DFT results

According to DFT (PBEsol), Al1 Fe6 N1 Sc1 [P4/mmm] (2/2 SL) has a crystal density of 6.964 g/cm^3, a mean nearest-neighbour distance of 2.183 Å, an a-axis lattice constant of 3.746 Å, a c-axis lattice parameter of 14.31 Å, a mean bond length at the Sc site for 12-fold coordination of 2.670 Å and a mean bond length at the Al site for 12-fold coordination of 2.555 Å. According to HSE06 hybrid DFT, D019 WIr3 [P6_3/mmc] has a calculated bandgap energy of 0.00 eV. At the r2SCAN meta-GGA level, As2 Mg2 P1 Sb1 Sn2 [P1] (2/2 SL) shows a harmonic average of the effective mass of holes over crystal directions of 0.193 mₑ. At the r2SCAN meta-GGA level, MgCu2SnSe4 [P-42m] shows a crystal density of 5.074 g/cm^3, a mean nearest-neighbour distance of 2.461 Å, an a-axis lattice constant of 5.794 Å, a c-axis lattice parameter of 5.713 Å and a mean bond length at the Se site for 4-fold coordination of 2.500 Å. In the lab, MgCu2SnSe4 (tetragonal, I-42m) shows a density of 5.188 g/cm³ (directly measured density). At the DFT (PBEsol) level, EuLiTeH [P4/nmm] shows an enthalpy of formation of -1.08 eV atom⁻¹. At the r2SCAN meta-GGA level, chalcopyrite ZnSiP2 shows a volume of 18.9 A^3/atom. According to MS2, Ag2 Ba1 [P6/mmm] has a spectral reflectance at 589 nm of 61.75 %, a 589 nm refractive index of 1.602, an extinction coefficient k at 589 nm of 3.159, a 193 nm refractive index of 0.951 and an extinction coefficient k at 193 nm of 1.289. According to HSE12s, Au4 Cu1 In1 [Cmmm] has a volume of 17.4 A^3/atom. At the HSE06 hybrid DFT level, As1 Gd2 O8 V1 [I-4m2] (1/1 SL) shows a harmonic average of the effective mass of holes over crystal directions of 3.910 mₑ and a maximum spin magnetic moment on a single atom of 6.944 μ_B. At the PET-OMAD-S (machine-learned potential) level, In2 La1 Pd2 Sc1 [P-3m1] shows a volume of 21.6 A^3/atom. At the HSE06 hybrid DFT level, Ag1 Bi1 S3 Sr1 [P2_1/m] shows a crystal density of 5.584 g/cm^3, a mean nearest-neighbour distance of 2.711 Å, an a-axis lattice constant of 8.396 Å, a b-axis lattice constant of 4.073 Å, a c-axis lattice parameter of 8.940 Å and a lattice angle β of the conventional cell of 103.1 degrees. At the TASK level, Ca2Pb4Te3Se3 [Pmmm] (1 + 1 superlattice) shows a CBM effective mass of 0.23 mₑ. According to DFT-LDA, C2 Hf2 S1 Se1 Zr2 [P-6m2] (1/1 SL) has a calculated bandgap energy of 0.00 eV. At the r2SCAN meta-GGA level, Co4 Pt1 W1 [F-43m] shows a density of states N(E) averaged over approximately EF ± 0.4 eV of 1.050 states/eV per atom, a near-EF spin polarization of -55.06 % and a maximum spin magnetic moment on a single atom of 1.829 μ_B. According to DFT (PBEsol), ordered Os4Al0.5Ga0.5 [P4/m] (1/1 SL) has a volume of 13.9 A^3/atom. At the vdW-DF3-opt1 level, N2 Sc1 Ta1 [R3m] shows a density of states N(E) averaged over approximately EF ± 0.4 eV of 0.097 states/eV per atom.